Calculated properties

According to r2SCAN ΔSCF, an O atom (bonded to 2 Si at 1.61 to 1.66 Å with an angle of 134°; 2.6 Å from the defect's centre; 3.7 Å into the amorphous SiO2 from the electrode's outer plane) at an O vacancy (3.9 Å into the amorphous SiO2 from the electrode's outer plane) in a stack of amorphous SiO2 layer between (001)-oriented TiN electrodes with an additional 1.7 oxygen atoms per square nanometre (remark: atoms' shifts narrowly missed their lab check; one small model of the interface) has a change in the same atom's O 1s binding energy on introducing the defect of -0.34 eV.
According to PBEsol ΔSCF on r2SCAN+rVV10 geometries, an O atom (in Cl2MoO2; bonded to Mo; accepting an H bond from O) of reacted MoO2Cl2 (split into Cl2MoO (on O) and O (on Si)) on Si(111) surface with each topmost Si atom capped by one OH (coverage 0.87 × 10¹⁴ cm⁻²) (remark: not checked against measurements; an idealized termination; other products may be lower; less sure, as electrons probably drifted into a level that the hole pulls down) has an O 1s core-level shift (CLS) from the line of O bound to Mo in gas-phase MoO2Cl2 of -3.07 eV.
At the PBEsol ΔSCF on HSE06 geometries level, an O atom (bonded to 1 H at 1.00 Å, 1 Zn at 1.99 Å and 1 In at 2.08 Å; bonded to the added H; 2.1 Å into the amorphous InGaZn4O7 from the interface) at N on O's site with added H (charge +6; 4.0 Å into the amorphous InGaZn4O7 from the interface) in a stack of amorphous HfO2 on amorphous InGaZn4O7 (remark: atoms' shifts narrowly missed their lab check; one small model of the interface; includes a wider rearrangement of the stack; an unsure alignment; atoms move off their sites) shows an O 1s core-electron binding energy shift (ΔCEBE), zeroed at the interior average of the amorphous InGaZn4O7 film without the defect of 1.25 eV, an initial-state (IS) core-level shift ΔEIS of O 1s, with the mean binding energy inside the defect-free amorphous InGaZn4O7 taken as zero of 0.60 eV and an O 1s CLS, screening part (ref. mean line inside defect-free a-InGaZn4O7) of 0.65 eV.
According to RPBE ΔSCF on r2SCAN+rVV10 geometries, an O atom (bonded to C and Ti, and to Cu of the surface; one of 2 alike) of intact adsorbed Ti(OMe)4 on bare Cu(111) (coverage 1.14 per nm²) (remark: not checked against measurements) has a core-level O 1s binding-energy shift (relative to O bonded to C and Ti in gaseous Ti(OMe)4, after adding the adsorbate-free surface's work function) of -0.58 eV.
According to r2SCAN ΔSCF on HSE06 geometries, an O atom (bonded to 3 Hf at 2.02 to 2.22 Å; 2.2 Å from the defect's centre; 3.1 Å into the monoclinic HfO2 from the interface) at an O vacancy (charge +2; 2.5 Å into the monoclinic HfO2 from the interface) in a stack of m-HfO2(001)/a-SiO2 heterostructure (remark: atoms' shifts narrowly missed their lab check; one small model of the interface) has a ΔBE of O 1s (reference: mean line inside monoclinic HfO2, defect absent) of 0.67 eV.
According to PBEsol ΔSCF on HSE06 geometries, an O atom (bonded to 3 Al at 1.77 to 1.87 Å; 2.4 Å from the defect's centre; 5.3 Å into the amorphous Al2O3 from the other interface) at an O vacancy (charge 0; 5.2 Å into the amorphous Al2O3 from the interface) in a stack of amorphous Al2O3 on amorphous InGa3Zn2O8 (remark: atoms' shifts narrowly missed their lab check; one small model of the interface) has a change in the same atom's O 1s binding energy on introducing the defect of -0.02 eV, an initial-state component of the O 1s CLS vs. the same atom in the defect-free cell of 0.35 eV and a final-state contribution to the O 1s core-level shift relative to the same atom without the defect of -0.37 eV.
At the HSE06 ΔSCF on r2SCAN geometries level, an O atom (neighbours In at 2.00 Å (which has 4 O), In at 2.12 Å (6 O), In at 2.16 Å (6 O); 2.0 Å from the defect) at an O vacancy (charge +2; the missing O was bonded to 3 In and 1 Zn; nearest metals In at 2.0 Å, Zn at 2.4 Å, In at 2.5 Å, In at 2.6 Å and Zn at 3.2 Å) in In-Zn-O in the amorphous phase (In:Zn at. ratio 2:1) (remark: not checked against measurements; a learned potential made the glass; without the cell's charged background, about 0.2 eV higher per unit of positive charge) shows a ΔBE(O 1s) relative to the O mean in the defect-free film of 0.27 eV.
At the PBEsol ΔSCF on HSE06 geometries level, an O atom (bonded to 1 H at 0.97 Å and 2 Ga at 1.83 to 1.99 Å; bonded to the added H; 3.1 Å into the amorphous InGa3Zn2O8 from the interface) at Sn on Ga's site with added H (charge +2; 2.3 Å into the amorphous InGa3Zn2O8 from the interface) in a stack of amorphous HfO2 on amorphous InGa3Zn2O8 (remark: atoms' shifts narrowly missed their lab check; one small model of the interface; includes a wider rearrangement of the stack; atoms move off their sites) shows an O 1s core-electron binding energy shift (ΔCEBE), zeroed at the interior average of the amorphous InGa3Zn2O8 film without the defect of 1.27 eV, an initial-state (IS) core-level shift ΔEIS of O 1s, with the mean binding energy inside the defect-free amorphous InGa3Zn2O8 taken as zero of 0.45 eV and an O 1s CLS, screening part (ref. mean line inside defect-free a-InGa3Zn2O8) of 0.82 eV.
According to PBEsol ΔSCF on HSE06 geometries, an O atom (bonded to 1 H at 0.97 Å and 2 Al at 1.79 to 1.85 Å; bonded to the added H; 3.8 Å into the amorphous Al2O3 from the interface) at an O vacancy with added H (charge +3; 4.7 Å into the amorphous Al2O3 from the interface) in a stack of a-Al2O3/a-In3GaZn2O8 stack (remark: atoms' shifts narrowly missed their lab check; one small model of the interface; includes a wider rearrangement of the stack; atoms move off their sites; the passivant doesn't stay bonded at the defect) has a change in the same atom's O 1s binding energy on introducing the defect of 2.57 eV, an initial-state component of the O 1s CLS vs. the same atom in the defect-free cell of 2.16 eV and a final-state contribution to the O 1s core-level shift relative to the same atom without the defect of 0.41 eV.
At the LAK ΔSCF on r2SCAN geometries level, an O atom (neighbours Ga at 1.94 Å (which has 4 O), Zn at 1.97 Å (4 O), Zn at 2.06 Å (4 O), Zn at 2.13 Å (4 O); 2.93 Å from the defect) at an O vacancy holding one H (charge +1; as H on metal; the missing O was bonded to 1 Ga and 2 Zn; nearest metals Ga at 1.8 Å, Zn at 2.1 Å, Zn at 2.8 Å, Zn at 3.2 Å and Zn at 3.3 Å) in amorphous oxide with a metal composition of In:Ga:Zn = 1:1:4 (remark: not checked against measurements; a learned potential made the glass; without the cell's charged background, about 0.2 eV higher per unit of positive charge) shows a ΔBE(O 1s) relative to the O mean in the defect-free film of 0.36 eV.
According to HSE06 ΔSCF on r2SCAN+rVV10 geometries, an O atom (bonded to H and P; donating an H bond to O; O-P 1.53 Å) of intact adsorbed BuPO3H2 on TiO2(001) (anatase, hydroxylated, terminal OH at 4.7 nm⁻²) (coverage 0.78 × 10¹⁴ cm⁻²) (remark: not checked against measurements; the real surface's full reconstruction is left out) has a core-level O 1s binding-energy shift (relative to O bonded to H and P in gaseous BuPO3H2) of -1.53 eV.
At the HSE06 ΔSCF level, an O atom (bonded to 3 Al at 1.75 to 1.87 Å; 2.9 Å from the defect's centre; 2.8 Å into the amorphous Al2O3 from the interface) at an O vacancy (charge +2; 0.8 Å into the amorphous Al2O3 from the interface) in a stack of Al2O3-covered, cation-terminated In0.5Ga0.5As(001) (remark: atoms' shifts narrowly missed their lab check; one small model of the interface; the alloy is an ordered stand-in; atoms move off their sites) shows an O 1s core-electron binding energy shift (ΔCEBE), zeroed at the interior average of the amorphous Al2O3 film without the defect of 1.10 eV.
According to LAK ΔSCF on r2SCAN geometries, an O atom (of a hydroxyl; neighbours In at 2.15 Å (which has 3 O), In at 2.20 Å (6 O); H at 1.028 Å; 1.03 Å from the defect) at interstitial H (charge -1; as a hydroxyl; nearest metals In at 2.6 Å, In at 2.6 Å, In at 2.9 Å, In at 3.2 Å and In at 3.5 Å) in In-Ga-O in the amorphous phase (In:Ga at. ratio 3:1) (remark: a learned potential made the glass; metals trap two of the electrons, and in HSE06 such forms are almost never as stable as charge +1; without the cell's charged background, about 0.2 eV higher per unit of positive charge) has a ΔBE(O 1s) relative to the O mean in the defect-free film of 0.67 eV.
At the HSE06 ΔSCF on r2SCAN geometries level, Re on Ti's site in tetragonal SrTiO3 in I4/mcm (charge +3, atom: O with 1 Re at 1.87 Å, 1 Ti at 2.13 Å and 4 Sr at 2.75 to 2.93 Å, 1.9 Å from the defect) (remark: such values missed their lab check) shows an O 1s core-level shift relative to the same site in the perfect crystal of 1.07 eV and an O 1s core-level binding energy shift relative to the average over O sites in the perfect crystal of 1.07 eV.
According to r2SCAN ΔSCF on HSE06 geometries, an O atom (bonded to 1 Si at 1.58 Å and 1 Ga at 1.79 Å with an angle of 124°; 4.6 Å from the defect's centre; 0.6 Å into the amorphous SiO2 from the interface) at an O vacancy (charge 0; 1.4 Å into the amorphous SiO2 from the interface) in a stack of SiO2 on (1-100)-oriented GaN (remark: atoms' shifts narrowly missed their lab check; one small model of the interface) has an O 1s core-electron binding energy shift (ΔCEBE), zeroed at the interior average of the amorphous SiO2 film without the defect of -1.80 eV.
At the r2SCAN ΔSCF on r2SCAN+rVV10 geometries level, an O atom (in C8H21HfO4; bonded to C and Hf; O-C 1.40 Å, O-Hf 1.91 Å) of reacted Hf(OEt)4 (turned into C8H21HfO4 (with H from the slab, on Ru)) on Ru(0001) slab with H adatoms in threefold fcc sites at full monolayer coverage (coverage 0.63 × 10¹⁴ cm⁻²) (remark: not checked against measurements; other products may be lower) shows a core-level O 1s binding-energy shift (relative to O bonded to C and Hf in gaseous Hf(OEt)4, a mean over 4 such atoms, after adding the adsorbate-free surface's work function) of -0.83 eV, an initial-state part of the O 1s shift (relative to O bonded to C and Hf in gaseous Hf(OEt)4, a mean over 4 such atoms, after adding the adsorbate-free surface's work function) of 1.17 eV and a final-state (screening) part of the O 1s shift (relative to O bonded to C and Hf in gaseous Hf(OEt)4, a mean over 4 such atoms, after adding the adsorbate-free surface's work function) of -2.00 eV.